Formula	Symmetry	Case	Functional	Remark	Result
CoRhSi	Pnma	-	r²SCAN	-	magnetic moment 0.46 μB/atom
Na3Ga3SiSe8	P-1	-	HSE06	-	calculated band-gap energy 2.72 eV
tetragonal PbVO3	-	(100) facet	r²SCAN	-	γ_surf 0.78 J m⁻²
TaNbReIn	P4/nmm	-	r²SCAN	-	calculated band-gap energy 0.00 eV
tetragonal Ti2Pd2In	P4/mbm	-	PBEsol	-	bulk modulus 148 GPa
monoclinic Cs2Ga(NH2)F4	P2_1	(001) facet	r²SCAN	-	γ_surf 0.22 J m⁻²
monoclinic YIr3B	Cm	(110) facet	r²SCAN	on the YIr2 side of (110), with the saddle 0.18 eV below the gas	N2 dissociation barrier starting from the gas-phase molecule at the r2SCAN level 0.00 eV
Ti3CrC4	P63/mmc	-	r²SCAN	-	ρ_calc 5.26 g/cm3; E_coh 6.72 eV atom⁻¹; DOS(EF) 0.079 per eV per atom
Li3NbMo2Se4	P-1	neutral Se vacancy, Se-rich	r2SCANh	-	defect formation energy 3.95 eV
trigonal Hg2Hf2Zr2N3	P-3m1	-	r²SCAN	-	ρ_calc 11.98 g/cm3; energy relative to competing phases 32 meV per atom; E_coh 5.73 eV atom⁻¹; DOS(EF) 0.38 per eV per atom
tetragonal CuMnS2	I-42d	(102) facet	r²SCAN	-	work function φ 5.70 eV
monoclinic ordered Zn2Ge0.75Si0.25O4	P2	-	r²SCAN	-	ρ_calc 5.96 g/cm3; energy relative to competing phases 24 meV per atom; E_coh 4.48 eV atom⁻¹
K2GeAs2	Ibam	-	HSE06	-	calculated smallest direct gap 1.60 eV; calculated band gap including spin-orbit coupling 1.54 eV
triclinic Mn6VSi11O30	P-1	-	r2SCAN+U	the magnetic order is undecided	magnetic moment 0.23 μB/atom
orthorhombic MgBeSnO4	Pnma	-	HSE06	-	mean atomic volume 9.9 Å^3/atom
triclinic Sr21Ti9O40	P1	-	r²SCAN	-	heat of formation -3.22 eV atom⁻¹
trigonal YThO3I	P-3m1	-	r²SCAN	-	calculated band-gap energy 2.91 eV
Ta3NbSi2	Fmm2	-	r²SCAN	-	magnetic moment 0.00 μB/atom
tetragonal Sc2Tc	I4/mmm	(001) facet	r²SCAN	-	γ_surf 0.80 J m⁻²
rhombohedral Pt4Si7	R-3m	-	r²SCAN	-	calculated band-gap energy 0.00 eV
tetragonal LaRuIrSi2	I-4m2	(001) facet	r²SCAN	-	work function φ 1.92 eV
orthorhombic Pt2TlIn	Pmmn	-	r²SCAN	-	heat of formation -0.41 eV atom⁻¹
triclinic Ag45Bi30As2	P-1	(001) facet, slab: large	RPBE	relaxed again to a volume 10% larger than its try's	RPBE Ead(COOH) 0.24 eV; RPBE Ead(HCOO) -0.32 eV; DFT-RPBE adsorption energy of COOH relative to that of HCOO 0.56 eV
hexagonal Te2Se	P6_3mc	-	r2SCAN+rVV10	-	magnetic moment 0.00 μB/atom